According to LAK, tetragonal LiGaO2 (P4/mmm, No. 123) has a conduction-band effective mass of 0.22 m₀. According to PBE, cubic Li4CoF7 (F-43m, No. 216) has an a-axis length of 8.365 angstrom, a theoretical density of 2.493 g/cm3, a mean nearest-neighbour distance of 1.855 angstrom, a minimum distance from Li to its nearest neighbors of 1.786 angstrom and a longest center-to-vertex distance in the Li coordination polyhedron of 1.894 angstrom. At the PBE level, PtPdFe2 (Pmmm) shows a theoretical density of 12.32 g/cm3, a mean nearest-neighbour distance of 2.687 angstrom, an a-axis length of 2.720 angstrom, a b of 3.760 angstrom, a unit cell dimension c of 5.446 angstrom and an average distance from the Fe site to its 12 nearest neighbors of 2.701 angstrom. According to PBEsol, trigonal InAlN2 (P3m1, No. 156) (remark: without LO-TO splitting) has a highest-frequency Γ mode without LO–TO splitting of 707 cm⁻¹. According to PBE, tetragonal SnSiGe2 (P-4m2, No. 115) (+1% (001) biaxial strain) has an a-axis length of 4.207 angstrom, a unit cell dimension c of 5.879 angstrom, a theoretical density of 4.660 g/cm3, a mean nearest-neighbour distance of 2.529 angstrom, a minimum distance from Ge to its nearest neighbors of 2.489 angstrom and a longest center-to-vertex distance in the Ge coordination polyhedron of 2.649 angstrom. At the PBE+D3(BJ) level, trigonal Al4TeSe2S (P3m1, No. 156) (uniaxial ε_[1-100] = +1.6%, ε⊥ = 0) shows a mean nearest-neighbour distance of 2.477 angstrom, a minimum distance from Te to its nearest neighbors of 2.611 angstrom and a longest center-to-vertex distance in the Te coordination polyhedron of 2.615 angstrom. At the PET-OMAD-S (machine-learned potential) level, SiGe3O8 (C2) (-1% uniaxial strain along [010]) shows a mean atomic volume of 14.6 Å^3/atom. At the PBEsol level, orthorhombic IrCuAl (Imma, No. 74) (12 GPa) shows an a-axis length of 4.462 angstrom, a b of 5.345 angstrom, a unit cell dimension c of 6.641 angstrom, a theoretical density of 11.86 g/cm3, a mean nearest-neighbour distance of 2.456 angstrom and an average distance from the Ir site to its 6 nearest neighbors of 2.494 angstrom. According to r²SCAN, tetragonal La2NiIn5Ga5 (I-4m2, No. 119) has a DOS within ~0.4 eV of EF of 0.302 states/eV per atom. Experiment gives La2O3 (C-form, Ia-3) an optical gap of 5.6 eV (film, onset of strong absorption, UV absorption edge). At the GW (G₀W₀@PBEsol) level, A-La2O3 (uniaxially strained by -1% along [0001]) shows a calculated direct gap Eg,dir of 5.555 eV. According to SevenNet-l3i5 (machine-learned potential), orthorhombic Hf2Ag (Cmmm, No. 65) has a Hill shear modulus of 22.53 GPa, a Hill Young's modulus EH of 63.00 GPa, a highest phonon frequency at q = 0 for the cell used in the calculation of 116.8 cm⁻¹, an energy relative to the I4/mmm ordering of 196.8 meV/atom, a νH of 0.398 and a vL (polycrystal) of 3.256 km/s. At the PBEsol level, monoclinic SnSi2C3 (Cm, No. 8) (cell parameters taken from GeSi2C3) shows a mean nearest-neighbour distance of 1.762 angstrom and a first-shell ⟨d⟩ at the Sn site of 2.531 angstrom.